First-principles data

| Compound | Case | Theory | Remark | ¹¹⁹Sn isotropic hyperfine parameter [MHz] | Anisotropic ¹¹⁹Sn hyperfine coupling constant b (A∥ = a + 2b) [MHz] |
|---|---|---|---|---|---|
| tetragonal rutile SnO2 | N replacing O (N_O), charge +1, spin 1, about Cs symmetry, nucleus: Sn with 5 O at 2.00 to 2.07 Å and 1 N at 2.16 Å, 2.16 Å from the atom with the most spin | HSE06 | this charge is never the stable one; the isotropic part lacks core polarization | 198 | 1.78 |